S_Si substitutional defect at the (114) symmetric [11̄0]-tilt grain boundary in C11b WSi₂, substituting on the most open Si site, one solute atom per 0.82 nm² by r2SCAN (remark: not checked against measurements) -> E_seg vs. substitutional solute in bulk WSi₂ (E_seg < 0: segregation favored) -1.49 eV
Si-site Cu at the commensurate tetragonal WSi₂(110)/TiN(111) heterointerface, Ti-terminated on the TiN side, one solute atom per 0.71 nm², matched at 4:9 surface cells, rotated by 0.2°, TiN strained by 1.2% and 0.4% by RPBE (remark: not checked against measurements; an idealized interface, with no sites tried inside the TiN) -> solute segregation energy to the energetically preferred site from a substitutional site in bulk WSi₂ (negative if bound) -0.02 eV
Mn in place of W at the coincidence heterointerface of tetragonal WSi₂(110) and Si-terminated zinc-blende (3C) SiC(111), one solute atom per 0.71 nm², matched at 4:9 surface cells, rotated by 0.2°, SiC strained by -1.7% and -2.5% by RPBE (remark: not checked against measurements; an idealized interface, with no sites tried inside the SiC) -> solute segregation energy to the energetically preferred site from a substitutional site in bulk WSi₂ (negative if bound) -1.02 eV